Simulation summary

Calculations on monoclinic PdNaBr4 (space group P21/c) with r²SCAN+rVV10 yield a layer thickness between outermost nuclei of 2.96 Å, a layer spacing in the crystal of 5.84 Å and a shortest contact between layers of 3.57 Å.
Calculations on a boron antisite on the arsenic site in c-BAs (at the chemical potential limit most favorable to the defect) with r²SCAN with HSE06 band edges (remark: further charges may be stable) yield a formation energy with Fermi level at valence band top (charge 0) of 3.23 eV, a formation energy with Fermi level at valence band top (charge -1) of 3.50 eV and a formation energy with Fermi level at valence band top (charge -2) of 4.06 eV.
Calculations on interstitial H in CaY2S4 (space group Pnma) with r²SCAN with HSE06 band edges yield a transition level above valence band (+1/-1) of 1.90 eV and a transition level below conduction band (+1/-1) of 0.56 eV.
Calculations on the (010) face of monoclinic Ba4MgC4N8F2 (space group P21/c) (terminated by a half layer of N over 2 Ba, from the bulk band edges) with HSE yield an electron affinity of 0.3 eV.
Calculations on the (101) face of weberite-type FeZnAg2F7 (terminated by 2 F over 2 F and AgZn2Fe and, on the other side, terminated by 2 F over F) with r²SCAN+U yield a mean surface energy of 0.65 J/m², an empty surface states below conduction bottom of 0.15 eV and a mean tensile surface stress averaged over directions of 0.4 N/m.
With r²SCAN, we obtain for a neutral vacant sulfur site in orthorhombic Fe2BaOS2 (space group Pmmn) (S-rich conditions) a unrelaxed formation energy of 4.06 eV and a change of net moment of 0.0 μB.
With HSE, we obtain for nitrogen replacing oxygen in tetragonal Bi2TbO4Br (space group P4/mmm) (remark: 4f levels left out) a transition level above valence band (+3/+2) of 0.96 eV and a transition level below conduction band (+3/+2) of 1.31 eV.
With r²SCAN+rVV10, we obtain for tetragonal BeAg2SiTe4 (space group I-4) a volume of 28 Å³ per atom.
Calculations on the (100) face of tetragonal Ta5As4 (space group I4/m) (terminated by As over Ta) with r²SCAN yield a surface energy of 1.6 J/m².
Calculations on monoclinic NiTa2S6 (space group C2/m) with r²SCAN+rVV10 yield a layer thickness between outermost nuclei of 3.53 Å, a layer spacing in the crystal of 5.90 Å and a shortest contact between layers of 3.39 Å.
Calculations on the (011) face of orthorhombic Zn3Rb2S4 (space group Ibam) (terminated by ZnS over Rb) with r²SCAN yield a surface energy of 0.4 J/m².
Calculations on the (01-12) face of rhombohedral SrTiB2O6 (space group R-3) (terminated by a half layer of O over B, O, a half layer of O and SrTi, from the bulk band edges) with r²SCAN yield an ionization potential of 7.5 eV.
With r²SCAN, we obtain for the (021) surface of Mg5Pd6Si (space group Cmmm) (ending in half a plane of Mg over Pd) a work function of 3.7 eV.
Calculations on diffusion of the Ga_Be-Va_Be complex in wurtzite BeO (-1 charge state) with RPA+ on r²SCAN's orbitals (remark: this method missed its lab check) yield a migration barrier (within the (0 0 1) plane) of 1.87 eV.
With r²SCAN, we obtain for the complex formed by silicon replacing yttrium and a vacant yttrium site in cubic Y2O3 (space group Ia-3) (remark: Si_Y–v_Y(+2) can rearrange into a lower defect; the host may rearrange around Si_Y–v_Y(+2); a lower state of Si_Y–v_Y(+2) may be missing; the host may rearrange around v_Y(+1)) a binding energy (positive if they attract) (Si_Y(+1) + v_Y(+1) → Si_Y–v_Y(+2)) of 0.55 eV.
With r²SCAN+rVV10, we obtain for orthorhombic LaI2Br (space group Cmcm) an energy of formation of -1.9 eV per atom.